compound	symmetry	case	method	result
ZrNbV4	F-43m	+0.5% uniaxial strain along [111]	DFT (r2SCAN)	lattice constant a 7.226 Å; density 6.830 g/cm³; mean distance to the nearest neighbour 2.693 Å; shortest distance from V to its first shell of neighbours 2.542 Å; longest distance from V to its first shell of neighbours 2.566 Å; mean transverse strain -0.253 %
IrCu	R-3m	-	DFT (PBEsol)	density of states within about 0.2 eV of the Fermi level 1.150 states/eV per atom; mean Fermi velocity 3.791 10⁵ m/s; shear modulus (Hill average) 111.4 GPa; Young's modulus (Hill average) 294.0 GPa; elastic constant C11 480.3 GPa; elastic constant C12 207.4 GPa
RhIrBaC2	I-4m2, No. 119	-	hybrid DFT (HSE06)	density of states within about 0.2 eV of the Fermi level 0.138 states/eV per atom; shear modulus (Hill average) 57.48 GPa; Young's modulus (Hill average) 150.9 GPa; elastic constant C11 283.3 GPa; elastic constant C12 166.2 GPa; elastic constant C13 47.62 GPa
PbPtMg2Sr	I4mm, No. 107	-	hybrid DFT (HSE06)	density of states within about 0.2 eV of the Fermi level 0.521 states/eV per atom; shear modulus (Hill average) 13.46 GPa; Young's modulus (Hill average) 37.07 GPa; elastic constant C11 60.12 GPa; elastic constant C12 37.36 GPa; elastic constant C13 49.21 GPa
AgPbP	R3m	-	DFT (PBEsol)	bulk modulus 41 GPa
ordered Ta0.5Nb2.5Ir	I4/mmm, No. 139	-	MS-PBEl	density of states within about 0.2 eV of the Fermi level 0.811 states/eV per atom
RbO3Cl	P21/m	-	HLE16	calculated band gap 6.42 eV
TiSTe	P3m1, No. 156	-	DFT (LDA)	volume 22.0 Å³ per atom